First-principles data

When WSeTe (P-3m1) (P-3m1 ordering, 14% unlike pairs) is calculated with MACE-MPA-0 (machine-learned potential) (remark: doubtful: it includes the strain energy of another functional's geometry), the energy relative to the P-6m2 order with 0% unlike pairs is -8.865 meV/atom.